| Compound | System | Functional | Remark | (+1/0) charge transition level above the VBM of orthorhombic HfO₂ [eV] | (+1/0) transition level below the conduction band minimum of orthorhombic HfO₂ [eV] | ε(+1/0) − E_VBM, a-Al₂O₃ [eV] | EC − Et (+1/0, a-Al₂O₃) [eV] |
|---|---|---|---|---|---|---|---|
| V_O near the orthorhombic HfO₂(100)/amorphous Al₂O₃ interface | 1.0 Å into the amorphous Al2O3 from interface 2, at a site bonded to 2 Al + 1 Hf | HSE06 | one site in one model; this method missed its lab check | 3.80 | 2.23 | 3.33 | 2.10 |